Calculated properties

r2SCAN predicts that B1 InN has a net moment of 0.00 μB/atom.